Calculated properties

Formula; Space group; Case; Functional; Remark; Result
Y6O5F8; C222; -; r²SCAN; -; "Y 4d orbital occupancy per atom 1.1; barycentre of the filled part of the Y 4d band referenced to the valence band edge E_v -2.94 eV; O 2p orbital occupancy per atom 4.9; barycentre of the filled part of the O 2p band referenced to the valence band edge E_v -1.49 eV; F 2p orbital occupancy per atom 5.6; barycentre of the filled part of the F 2p band referenced to the valence band edge E_v -3.81 eV"
SnSc4GeC; Cmcm, No. 63; -; r²SCAN; -; density of states at the Fermi level with spin-orbit coupling 0.07 per eV per atom
ordered Hf0.5Zr0.5Ge; Pmc2_1, No. 26; -; r²SCAN; -; "EFG V_zz (Hf) -4.14 ×10²¹ V/m²; EFG asymmetry (Hf) 0.20; magnitude of e²qQ/h at the Hf site 337 MHz; highest-frequency Hf NQR line 72.0 MHz; EFG V_zz (Zr) -1.82 ×10²¹ V/m²; EFG asymmetry (Zr) 0.33"
VCr3Mg2S8; R-3m, No. 166; -; r²SCAN; -; "band gap pressure coefficient -15.9 meV/GPa; calculated band gap volume deformation potential 1.39 eV; calculated change in the smallest direct energy gap per unit volumetric strain 1.16 eV; log-log slope of magnetic moment versus volume 0.34; B 87.4 GPa"
GaFeTb3S7; P6_3, No. 173; -; r²SCAN; -; "bulk modulus divided by modulus of rigidity 1.97; longitudinal sound velocity v_L 4.50 km s⁻¹; S-wave velocity V_S 2.48 km s⁻¹; mean sound velocity v_m 2.76 km s⁻¹; T_D 300 K; minimum phonon thermal conductivity 0.70 W/m-K"
VZn2N3; Cmc2_1, No. 36; -; r2SCAN shifted to the HSE06 gap; -; "refractive index in the long-wavelength limit 2.73; ion-clamped dielectric constant 7.46; index of refraction at 589 nm 2.97; birefringence in the long-wavelength limit 0.165; birefringence (λ = 589 nm) 0.236; photon energy at which the direct absorption coefficient reaches 1 μm⁻¹ 2.55 eV"
SnPd8; I4/mmm, No. 139; -; r²SCAN; -; "Pd 4d orbital occupancy per atom 9.3; occupied Pd 4d band center relative to the Fermi level -2.53 eV; Sn 5s orbital occupancy per atom 1.3; occupied Sn 5s band center relative to the Fermi level -8.34 eV; Sn 5p orbital occupancy per atom 2.4; occupied Sn 5p band center relative to the Fermi level -4.25 eV"
Sn3NaSbTe5; R3m, No. 160; -; r2SCAN+rVV10; -; VB1–VB2 splitting 0.38 eV
Y7O6F9; C2, No. 5; -; r²SCAN; -; volumetric mass density 5.10 g cm⁻³
Dy2LiCsS4; Cmcm, No. 63; -; HSE; 4f levels left out; calculated energy band gap 2.83 eV
RhPd2Se2; Ibam, No. 72; -; r²SCAN; -; "ε_2 at 3 eV excluding the intraband (Drude) term 13; ε_2 at 5 eV excluding the intraband (Drude) term 5.3"
Sc4La2Si3O2; I4/mmm, No. 139; -; r²SCAN; -; net magnetization 0.13 μ_B/atom
CsCN7; P2_12_12_1, No. 19; -; r2SCAN+SOC; -; "valence-band spin splitting 0.00 meV; CB spin splitting 0.00 meV"
NpCe2Ca3N6; C2/m, No. 12; 237Np Mössbauer spectroscopy; r²SCAN; -; Np isomer shift δ (vs. NpAl2) -14 mm/s
Nb4Ti2Ge3C3; C2/c, No. 15; -; r²SCAN; -; "⟨q_Bader⟩(Ti) 1.52 e; ⟨q_Bader⟩(Nb) 1.38 e; ⟨q_Bader⟩(Ge) -0.94 e; ⟨q_Bader⟩(C) -1.91 e"
Ta3SiS6; P6_3/mcm, No. 193; -; r²SCAN; -; "ħω_p 2.63 eV; root-mean-square Fermi velocity 4.45 ×10⁵ m/s; ρ_0 × λ 32.4 ×10⁻¹⁶ Ω m²; minimum unscreened plasma frequency 1.12 eV; highest plasma frequency ω_p in any direction 3.12 eV; product of resistivity and electron mean free path along the most favourable axis 23.3 ×10⁻¹⁶ Ω m²"
ScMg3S4; I4/mmm, No. 139; -; r²SCAN; -; "EFG V_zz (Sc) 1.00 ×10²¹ V/m²; EFG asymmetry (Sc) 0.00; magnitude of e²qQ/h at the Sc site 5.32 MHz; highest-frequency Sc NQR line 1.14 MHz"
Fe3Ta2Y; P4/mmm, No. 123; -; r²SCAN; -; "λ_dip (reflectance) 460 nm; reflectance at the dip 50 %"
Ba2Sr4Bi3O2; I4/mmm; -; r2SCAN+rVV10; -; "nearest-neighbour bond length d(Ba–O) 2.56 angstrom; nearest-neighbour bond length d(Sr–O) 2.58 angstrom; nearest-neighbour bond length d(Sr–Bi) 3.41 angstrom"
Ti4WCo3; P4/mmm; -; r²SCAN; -; "density of states at the Fermi level with spin-orbit coupling 0.65 per eV per atom; E_coh with spin-orbit coupling 5.28 eV per atom"
CoFe8; I4/mmm, No. 139; -; r2SCAN+SOC; -; "magnetic anisotropy constant K 0.11 MJ/m³; magnetic anisotropy energy (MAE) 0.0077 meV per magnetic atom; magnetocrystalline anisotropy field μ₀H_A 0.10 T; dimensionless magnetic hardness (κ) 0.14; BH_max limit 202 kJ/m³; spin part of the magnetisation 2.57 T"
Hg4Na3CsF12; Im-3, No. 204; -; HSE; -; calculated energy band gap 2.93 eV
La3Pd8Zn; R3m; -; r²SCAN; -; "unscreened intraband plasma energy 2.57 eV; minimum unscreened ħω_p over polarizations 2.25 eV; energy of the lowest plasmon mode 10.11 eV; total solar absorptance of an opaque surface 45 %; T_vis of a 10 nm film 23 %; energy width ΔE of the hyperbolic window 0.00 eV"
RhRuZr2; P4/mmm, No. 123; -; r²SCAN; -; "ħω_p 5.58 eV; root-mean-square Fermi velocity 5.18 ×10⁵ m/s; ρ_0 × λ 8.70 ×10⁻¹⁶ Ω m²; minimum unscreened plasma frequency 5.54 eV; highest plasma frequency ω_p in any direction 5.66 eV; product of resistivity and electron mean free path along the most favourable axis 8.43 ×10⁻¹⁶ Ω m²"